the 180° domain wall on (010) in polar orthorhombic (Pca21) Hf0.929Y0.036Nb0.036O2, with the tetragonal pattern reversed and the polar layers in register, which is locally Pbca, one random arrangement of 168 sites
functional: HSE06 on r2SCAN+rVV10 geometries
remark: not checked against measurements; its three steps pass no Nb
mean barrier for the wall to move one step, held flat (with oxygen crossing the cation plane): 323 mJ/m²

180° wall between polar domains on the (112̄0) plane of wurtzite Al₀.₆₆₇Yb₀.₃₃₃N, {11-20} inversion domain boundary, 240 sites, one random draw of the alloy disorder
functional: r2SCAN on r2SCAN+rVV10 geometries
remark: not checked against measurements; the path didn't fully converge
mean barrier for the wall to move one step, held flat: 166 mJ/m²

180° wall between polar domains on the (112̄0) plane of wurtzite Al₀.₈₃₃Lu₀.₁₆₇N, {11-20} inversion domain boundary, 240 sites, one random draw of the alloy disorder
functional: HSE06 on r2SCAN+rVV10 geometries
remark: not checked against measurements; the path didn't fully converge
mean barrier for the wall to move one step, held flat: 252 mJ/m²

180° wall between polar domains on the (101̄0) plane of wurtzite Al₀.₄₁₇In₀.₅₈₃N, IDB* (zigzag) domain wall, one random supercell of 216 sites, no configurational averaging
functional: r2SCAN+rVV10
remark: not checked against measurements; the path didn't fully converge
mean barrier for the wall to move one step, held flat: 512 mJ/m²